Computed values

Within DFT-PBEsol, C1 Ge1 Si1 Sn1 (#31) (ε_[100] = -3%, uniaxial) (remark: doubtful) is found to have an E_strained − E_unstrained of 10.82 meV per atom. Gd1 O1 P1 Zn1 (#166) (ε_[1-100] = +0.5%, uniaxial) was studied in MACE-MPA-0 (machine-learned potential), where its E_strained − E_unstrained equals 0.184 meV per atom and its uniaxial stress (tension positive) equals 0.686 GPa. Within DFT (LDA), Li2TiF6 (P42/mnm) (-1.5% uniaxial strain along [100]) is found to have an E_strained − E_unstrained of 0.459 meV per atom and a uniaxial stress (tension positive) of -0.739 GPa. ordered PbS0.5Se0.5 (#123) (ε_[001] = +3%, uniaxial) was studied in MACE-MPA-0 (machine-learned potential), where its E_strained − E_unstrained equals 7.142 meV per atom and its uniaxial stress (tension positive) equals 2.490 GPa. Nb1 O5 Ta1 (#25) (+1% (001) biaxial strain) was studied in SevenNet-l3i5+D3(BJ) (machine-learned potential), where its E_strained − E_unstrained equals 2.424 meV per atom and its average in-plane stress (tensile positive) equals 3.042 GPa. Within SevenNet-0 (machine-learned potential), Sr4PtO6 (R-3c) (+2% uniaxial strain along [1-100]) is found to have an E_strained − E_unstrained of 1.917 meV per atom and a uniaxial stress (tension positive) of 1.989 GPa. Al2 In2 O1 S5 (#5) (ε_[100] = -1%, uniaxial) was studied in PET-OMAD-S+D3(BJ) (machine-learned potential), where its E_strained − E_unstrained equals 0.578 meV per atom and its uniaxial stress (tension positive) equals -1.060 GPa. CuAu-ordered AlGaN2 (P-4m2) (+2% biaxial strain in the (001) plane, other dimensions held) was studied in r²SCAN+D3(BJ), where its E_strained − E_unstrained equals 11.98 meV per atom and its average in-plane stress (tensile positive) equals 8.539 GPa. Within DFT (LDA), an isolated sheet of PbO (lead(II) oxide) (ε_biax = +1% in plane) is found to have an E_strained − E_unstrained of 1.439 meV per atom and an average in-plane stress (tensile positive) of 0.584 N/m. eta2-AlCu (C2/m) (+1.6% uniaxial strain along [100]) was studied in PET-OMAD-S (machine-learned potential), where its E_strained − E_unstrained equals 1.485 meV per atom and its uniaxial stress (tension positive) equals 2.192 GPa. TaWGe2Si2 (C2/m) (+2% biaxial strain in the (010) plane) was studied in PET-MAD-S 1.6 (machine-learned potential), where its E_strained − E_unstrained equals 12.52 meV per atom and its average in-plane stress (tensile positive) equals 6.729 GPa. ordered Cd0.25Zn0.75S0.75Se0.25 (#160) (+3% (0001) biaxial strain) was studied in Stillinger-Weber (force field), where its E_strained − E_unstrained equals 16.16 meV per atom and its average in-plane stress (tensile positive) equals 3.817 GPa. Within PET-OMat-S (machine-learned potential), NaSmS2 (P4/mmm) (-2.4% biaxial strain in the (001) plane) is found to have an E_strained − E_unstrained of 11.38 meV per atom and an average in-plane stress (tensile positive) of -3.489 GPa. C2 Mo1 Si1 (#115) (+1% (001) biaxial strain) was studied in PET-OMAD-S (machine-learned potential), where its E_strained − E_unstrained equals 1.492 meV per atom and its average in-plane stress (tensile positive) equals 2.020 GPa. Within DFT (LDA), ZrSe2 (zirconium diselenide) (#164) (uniaxially strained by -4.5% along [11-20], zero transverse strain) is found to have an E_strained − E_unstrained of 18.50 meV per atom and a uniaxial stress (tension positive) of -5.685 GPa. α-titanium(III) oxide (ε_[0001] = +0.5%, uniaxial) was studied in DFT-PBEsol, where its E_strained − E_unstrained equals 0.188 meV per atom and its uniaxial stress (tension positive) equals 1.101 GPa.